Calculated properties

HSE06 (partly with r2SCAN force constants) + T-matrix predicts that silicon-site tin in 4H-CSi [P6<sub>3</sub>mc] (4H, hexagonal silicon site, neutral charge state) (remark: not checked against measurements; from a small supercell, whose images affect the defect strongly) has a first (lowest) phonon-scattering resonance frequency, from phase shifts, whether sharp or broad of 4.8 THz.